First-principles data

When the Si adatom on Lu-terminated CrB-type LuSi(010) (ideal cut, lowest-energy termination) is calculated with r²SCAN (remark: not checked against measurements; this ideal face wouldn't be stable in equilibrium), the effective formation energy E_f,eff at T = 300 °C, referenced to the stoichiometric bulk is -0.43 eV.
When an N atom (in C6H18HfN3; bonded to 2 C and Hf; one of 3 alike) of the adsorbed product of the step S-H* + Hf(NMe2)4 → S-Hf(NMe2)3* + HNMe2 on zinc-blende ZnS(110), with one H2S for each top Zn, a third of them split into SH and H (coverage 0.82 per nm²) is calculated with r2SCAN+rVV10 (remark: the surface is metastable, as it has a lower form; the product may have lower forms), the length of the shortest nitrogen–carbon bond is 1.45 Å, the length of the longest nitrogen–carbon bond is 1.46 Å, the d_N-Hf is 2.04 Å and the height z (z = 0 at the top heavy atom of the adsorbate-free surface) is 2.6 Å.
We ran ωB97M-V/SMD//B3LYP-D4 on the aqueous-phase oxidation of the germanium–silicon bond in GeH2(SiH3)-SiH3 (a model cluster for SiGe) using H2O2 as the oxidant along with HCl (3 extra explicit H2O, preassociated etchant at 1 mol/L, concerted oxidation) (remark: this method missed its lab check) and found that its complexation free energy at 25 °C (reactant complex minus separated reactants) is 28.7 kJ mol⁻¹, its Gibbs energy of the transition state relative to the separated reactants (Ge-O forms, Si-O forms, Ge-Si breaks, O-O breaks and H transfer, 25 °C) is 140.6 kJ/mol and its relative Gibbs energy of the post-reaction complex (25 °C, separated reactants as zero) is -424.5 kJ mol⁻¹.
When near-interface Si dangling bond (back bonds: 2 N, 1 O) in Si2N2O on Si(001) (3.5 Å into the amorphous Si2N2O from interface 1, total charge 0, reaction: Si• + HCl → Si-Cl + H) is calculated with HSE06 + transition-state theory with a kT/h prefactor (remark: one path at one site in one model; an end point may not be fully relaxed; more than one step, with one saddle converged; the products have a lower arrangement; not checked against measurements), the base-10 logarithm of the reverse rate constant (s⁻¹) including zero-point energy at 125 °C is 11.0 and the base-10 logarithm of the reverse rate constant (s⁻¹) including zero-point energy at 400 °C is 12.0.
We ran LAK on r2SCAN geometries on an O atom (bonded to 1 In and 3 Zn at 1.95 to 2.09 Å) in amorphous In-Zn-O with In:Zn = 1:3 (non-defective cell, melt-quench realization 3) (remark: such values missed their lab check; a learned potential made the glass) and found that its C_Q (e²qQ/h) of ¹⁷O is 1.73 MHz.
When tungsten at an interstitial site (W_i) in anosovite-type tantalum(V) nitride is calculated with r²SCAN (remark: this charge state isn't settled), the d_min(W–N), q = +4 is 2.14 Å.
We ran optB88-vdW//rev-vdW-DF2 on CH3CH2C(O)CHCHCHCH(ads) → CH3CH2C(O)CCHCHCH(ads) + H(ads) on the Co(0001) surface (remark: not checked against measurements) and found that its reaction energy for separately adsorbed reactants and products is -0.08 eV.
We ran PBEsol on r2SCAN+rVV10 geometries on a free-standing (111) film of 8 cation layers cut from polar orthorhombic (Pca21) Hf0.5Zr0.5O2 (polar axis c, Hf and Zr in alternate planes, with 4 H2O taken up on each face and 1 × (H⁺ taken off on the positive face and H⁺ added on the negative face) per 45 Å² cell) (remark: not checked against measurements; some molecules are loosely bound and turn easily; sensitive to the arrangement of H) and found that its ΔE_vac (P+ surface minus P− surface) is 1.19 eV.
When an In atom (neighbours O at 2.11, 2.16, 2.16, 2.33 and 2.37 Å; H at 1.81 Å; nearest metal Zn at 3.00 Å; 1.81 Å from the defect) at interstitial H (charge -1; as H on metal; nearest metals In at 1.8 Å, In at 2.0 Å, In at 3.0 Å, Ga at 3.0 Å and Zn at 3.2 Å) in amorphous mixed oxide of indium, gallium and zinc in the atomic proportions 2:1:2 is calculated with r2SCAN ΔSCF (remark: not checked against measurements; a learned potential made the glass; usually not the lowest form at this charge; without the cell's charged background, about 0.2 eV higher per unit of positive charge), the core-electron binding energy shift ΔCEBE of In 3d from the In mean in the defect-free film is -0.16 eV.
When orthorhombic (oIII, Pca2_1) HfO2 with 1.56% of its oxygen sites left vacant without charge compensation ((111) film at +2% biaxial strain, Hf32O63 cell, uniform polarization reversal with oxygen crossing the cation planes, through Pbcm) is calculated with r2SCAN+rVV10 (remark: this method missed its lab check; real films switch at far lower fields), the Ec (intrinsic, max. path slope, forward) is 17.7 MV/cm and the Ec,int from the path's maximum slope, backward direction is 17.7 MV/cm.
When an O atom (neighbours Ga at 1.82 Å (which has 4 O), Zn at 1.93 Å (4 O), In at 2.04 Å (5 O)) in amorphous mixed oxide of indium, gallium and zinc in the atomic proportions 1:1:2 (non-defective cell, melt-quench realization 5) is calculated with LAK ΔSCF on r2SCAN geometries (remark: not checked against measurements; a learned potential made the glass), the core-electron binding energy shift ΔCEBE of O 1s from the O mean in the defect-free film is -0.45 eV.
When the etch step (*Si)2(*SiCl)SiCl + H2O(g) → (*Si)2SiCl(OH) + *SiHCl (H2O breaking the Si-Si dimer bond) on dimerized Si(100)-(2×1) with one terminal Si-Cl bond per dimer atom (1.18 nm² surface cell) is calculated with r2SCAN+rVV10, the outward dipole moment of the cell at the TS relative to the unreacted surface is 0.20 e Å, the transition-state Hirshfeld charge of the reacting oxygen atom is -0.15 e, the transition-state Hirshfeld charge of the reacting hydrogen atom is 0.06 e and the change in outward dipole moment per cell from the initial surface to the adsorbed products is 0.16 e Å.